Computed values

- SnPb3STe3 (space group Pmm2): N12 (remark: doubtful: the gap is so narrow that the bands may be inverted) hole effective mass mh* harmonically averaged over directions 0.158 m₀